DFT results

α-cristobalite SiO2(101) with 4.9 single silanols per nm², those unreacted O-H bonds that were held in place (2 per cell) around the step Hf-O-H* + AlMe3 → Hf-O-AlMe2* + CH4 (earlier: HfCl4 binds at O-H and loses Cl as HCl, then H2O replaces the grafted group's Cl with OH, releasing HCl (three times)), 1.6 nm² cell | finite-field PBEsol (remark: not checked against measurements; each bond is taken as a local mode) | pre-reaction IR intensity summed over their stretching modes, with the field perpendicular to the surface: 15 km/mol
Si(110) surface with all other sites capped by H, those unreacted Si-H bonds that were held in place (6 per cell) around the step SnCl4(g) → SnCl3* + Cl* (at two bonded surface atoms (bare Si and bare Si)), cell area 1.3 nm² | finite-field PBEsol (remark: not checked against measurements; each bond is taken as a local mode) | pre-reaction IR intensity summed over their stretching modes, with the field perpendicular to the surface: 42 km/mol
β-Si3N4(0001) covered with NH2 (6.0 nm⁻²) and NH (6.0 nm⁻²), those unreacted N-H bonds that were held in place (21 per cell) around the step N-H* + Si(nPr)(OMe)3 → N-Si(nPr)(OMe)2* + MeOH, cell area 1.5 nm² | finite-field PBEsol (remark: not checked against measurements; each bond is taken as a local mode) | pre-reaction IR intensity summed over their stretching modes, with the field perpendicular to the surface: 231 km/mol